With GGA-PBEsol, we obtain for Na2In2S3Te (C2) a mean distance from the Na site to its 4 nearest neighbours of 2.862 Å.
Calculations on monoclinic NaHg2InS4 (Cm) with r²SCAN yield a mean distance from the Na site to its 4 nearest neighbours of 2.649 Å.
With r²SCAN, we obtain for monoclinic Na2CdGeSe3Te (Cm) a mean distance from the Na site to its 4 nearest neighbours of 2.985 Å.